Computed values

Within PBEsol, Cd₂BeS₃ [P3m1, no. 156] is found to have a lowest optical phonon at the zone centre (negative if imaginary) of 33.80 cm⁻¹, a mean electronic relative permittivity of 6.052 and a long-wavelength refractive index (mean over directions) of 2.460.

Within r2SCAN, Al2PAs [R3m] is found to have a formation energy of -0.69 eV/atom.

Na₂SeO [P31m, no. 157] (using the Na₂SO cell parameters) was studied in PBE, where its mean distance to the nearest neighbour equals 2.096 Å and its mean distance from the Se site to its first shell of neighbours equals 1.878 Å.

Within AM05, CaPt₂Cd [Fm-3m, no. 225] is found to have a calculated band gap of 0.00 eV.